Computed values

compound & space group & system & functional & remark & computed bandgap [eV] \\
\hline
TaHf3C2N2 & Cmmm, orthorhombic & constrained to the Hf3ZrC2N2 lattice & r²SCAN & - & 0.0 \\
NbAu3S3Te & R3m, rhombohedral & - & GGA-PBEsol & - & 0.6 \\
TiScN & P3m1, trigonal & - & r²SCAN & - & 0.0 \\
FeF4 (iron tetrafluoride) & Cmmm, orthorhombic & - & HSE & not the ground state & 2.7 \\
RbBrF2 & P63/mmc, hexagonal & - & CAM-B3LYP+SOC & - & 7.6 \\
GaNaSe2 & I4/mcm, tetragonal & - & DD-RSH-CAM & - & 3.1 \\
Hg4Se3Te & Cm, monoclinic & - & TPSS & - & 0.0 \\
Ba4PI4Br & C2/m, monoclinic & (100) in-plane biaxial strain of -0.8% & revPBE0 & - & 3.1 \\
In2NaSbTe2 & I-4m2, tetragonal & - & HSE & - & 1.0 \\
Al2InP2Sb & P3m1, trigonal & (0001) in-plane biaxial strain of +3.6% & vdW-DF2 & - & 0.0 \\
GaYSe2 & R-3m, rhombohedral & - & r2SCAN50 & - & 3.2 \\
NiRh4 & I4/m, tetragonal & pressure: 5 GPa & HSE & - & 0.0 \\